Calculated properties

According to DFT-PBEsol, AsIn3P2 (No. 9) (-1% uniaxial strain along [001]) has a maximum first-shell bond length around indium of 2.625 Å and a strain averaged over the two transverse directions of 0.289 %.
According to DFT-PBE, Cd4S3Se (No. 25) (-0.8% biaxial strain in the (001) plane) (remark: without LO-TO splitting) has a highest phonon wavenumber at q = 0 (without LO–TO splitting) of 274 cm-1.